Calculated properties

Calculations on Cl in an interstitial position complexed with a vacancy (Cl_i–V_Si) in diamond cubic Si (net spin 0 μB at charge +1 and 1 μB at charge 0) with HISS (remark: may be a broken-symmetry spin state; other motions may carry the capture; such barriers missed their lab check, and real ones can be far lower) yield a Marcus capture barrier (electron capture at charge +1) of 0.07 eV and a Marcus capture barrier (hole capture at charge 0) of 0.46 eV.

Calculations on the coincidence interface of Rh(111) with Ti(0001) (matched at 16:13 surface cells, rotated by 13.9°, Ti strained by 1.6% and 1.6%) with DFT-r2SCAN (remark: this method missed its lab check; an idealized interface) yield a work of adhesion of 5.47 J/m².

Calculations on the removal of one surface atom as HfF4(g) on initially bare amorphous HfO2, after adsorbing 7.5 HF per nm² (1.20 nm² cell) with RPBE//r2SCAN+rVV10 (remark: not checked against measurements; a rebuilt layer, which a real surface needn't reach; an upper bound; one patch of a glass that a learned potential made) yield a removal energy (at the easiest site found, with any ligands taken from the surface) of 1.61 eV.

With B3LYP-D4/C-PCM with no outer waters, we obtain for aqueous [Sb(OH)(H2O)4]²⁺ (distorted square pyramidal, singlet) a highest harmonic wavenumber of 3790 cm-1.

Calculations on thermal ALD of RuSi on Ru/Si-terminated CsCl-type RuSi(110) from Ru(dmbd)(CO)3, then Si3H8 (doses: 10 Pa for 2 s then 100 Pa for 10 s, with 5 s purges, dmbd: 2,3-dimethylbutadiene) with a mean-field microkinetic model on rev-vdW-DF2 (worse than guessing on published processes) (remark: this model missed its lab check; growth from the precursor alone may be false; the model has no sink for the precursor's carbon, so any that stays limits growth; self-limited growth, off the film's composition, with solid C favoured) yield a net Ru growth per cycle (400 °C) of 0.80 atoms/nm² and a net Si growth per cycle (400 °C) of 1.2 atoms/nm².

With harmonic transition-state theory on RPBE//rev-vdW-DF2, we obtain for the reaction Ru(cyclo[C(CH2CH2)CHCHCHCHCH])(chd)* → Ru(chd)* + cyclo[C(CH2CH2)CHCHCHCHCH]* on Ru(10-15) (chd: 1,3-cyclohexadiene) (remark: a bond is so stretched that an adsorbate may be little more than its pieces; no saddle, and the path may rise further) a log10 of the forward rate constant in s⁻¹ (200 °C) of 12.6, a log10 of the forward rate constant in s⁻¹ (300 °C) of 12.6 and a log10 of the forward rate constant in s⁻¹ (400 °C) of 12.5.

With r2SCAN+rVV10, we obtain for w-ZnO ((0001) film at +2% biaxial strain, uniform polarization reversal through the layered hexagonal structure) a volume per cation site (at the transition state) of 21.93 Å³, a c/a ratio (at the transition state) of 1.422 and a computed band gap (at the transition state) of 1.46 eV.

Calculations on an isolated pair of neutral Sr and Ta atoms (lowest electronic state found, relative to the separate atoms) with scalar-relativistic MP2 (remark: not checked against measurements) yield an interaction energy (0.6 Å apart) of 1691.8 eV, an interaction energy (0.7 Å apart) of 956.6 eV, an interaction energy (0.8 Å apart) of 574.5 eV, an interaction energy (0.9 Å apart) of 355.5 eV and an interaction energy (1 Å apart) of 223.6 eV.

Calculations on the gas-phase dissociative ionization e⁻ + CoMe(CO)3 → Co(CO)3⁺ + CH3 + 2 e⁻ with r2SCAN-D4//ωB97X-D3(BJ) (remark: not checked against measurements; a ground state's spin is unsure) yield a thermochemical threshold energy at 0 K of 9.49 eV.

Calculations on a C atom (in CH3N; bonded to 3 H and N) of the adsorbed product of the step NMe2* → NMe* + CH3* (earlier: NMe2 is adsorbed alone) on clean Mo(110) surface (coverage 0.89 per nm²) with RPBE ΔSCF on r2SCAN+rVV10 geometries (remark: not checked against measurements; the product may have lower forms) yield a core-level C 1s binding-energy shift (relative to C bonded to 3 H and N in gaseous HNMe2, after adding the adsorbate-free surface's work function) of -1.64 eV.

Calculations on an O atom (neighbours In at 2.06 Å (which has 6 O), In at 2.14 Å (5 O), In at 2.16 Å (6 O), In at 2.42 Å (6 O)) in amorphous InGaZnO4 of low density (5.53 g/cm³) (defect-free, quenched sample 4, 1 eV broadening, energy scale calibrated to ZnO's measured peak) with LAK with a full core hole on r2SCAN geometries (remark: such values missed their lab check; a learned potential made the glass) yield an onset of the O K-edge absorption (where the cross-section reaches 0.25 Mb) of 531.41 eV, a centroid of the O K-edge absorption (over 528 to 548 eV) of 538.48 eV, a peak energy of the O K-edge absorption (1st of 4 peaks) of 533.0 eV, a peak energy of the O K-edge absorption (2nd of 4 peaks) of 537.1 eV, a peak energy of the O K-edge absorption (3rd of 4 peaks) of 539.7 eV and a peak energy of the O K-edge absorption (4th of 4 peaks) of 542.1 eV.

Calculations on the reaction Ti(N(CH3)2)4* → Ti(N(CH3)2)3* + N(CH3)2* on Si-terminated C54-TiSi2(111) precovered with 8.8 Si per nm² (1.82 nm² cell) with harmonic transition-state theory on RPBE//rev-vdW-DF2 (remark: the barrier may be far too high, as the path may not begin at the reactant's lowest pose; the search may have missed a lower arrangement of the layer; DFT didn't follow the whole path) yield a log10 of the reaction probability per collision from the gas (300 °C) of -15.2.

Calculations on an O atom (bonded to 2 In, 1 Ga and 1 Zn; 3.50 Å from the defect) at an O vacancy holding one H (charge +1; as H on metal; the missing O was bonded to 2 In and 1 Ga; nearest metals In at 2.0 Å, In at 2.1 Å, Ga at 3.0 Å, In at 3.3 Å and Zn at 3.3 Å) in amorphous phase of In-Ga-Zn-O with 1:2:1 cation stoichiometry with DFT-r2SCAN (remark: such values missed their lab check; a learned potential made the glass) yield a quadrupole coupling C_Q of ¹⁷O of -2.08 MHz and a field-gradient asymmetry η of 0.72.

With r2SCAN+rVV10, we obtain for an adsorbed copper cluster of 3 atoms on clean AlN(10-10) (lowest flat-lying form) a shortest Cu-Cu distance within the cluster of 2.32 Å, a shortest distance to a surface N atom of 1.93 Å, a net Bader charge on the cluster of -0.27 e, a net Hirshfeld spin moment on the cluster of 0.6 μB and an adhesion energy against the free cluster frozen in this shape (positive if bound) of 5.32 eV.

With rev-vdW-DF2, we obtain for Ta(CH3O)2(NH)* dissociation into Ta(CH3O)(NH)* + CH3O* on the nitrogen-terminated (10-11) surface of ε-TaN (remark: an earlier saddle may be higher) a Ta-O distance in the transition state (breaking bond) of 3.12 Å, a magnitude of the transition state's imaginary frequency (rigid slab) of 153 cm-1, a net Bader charge on the adsorbate in the transition state of -0.26 e and a zero-point correction to the forward barrier of -0.04 eV.

Calculations on one Rh atom on suspended single-layer 1H-MoSe2 with a vacancy cluster of one Mo plus three nearest-neighbour Se atoms, cut from the top face (where it lands from above) with r2SCAN+rVV10 (remark: this method missed its lab check) yield a height above the sheet's mid-plane of 0.05 Å.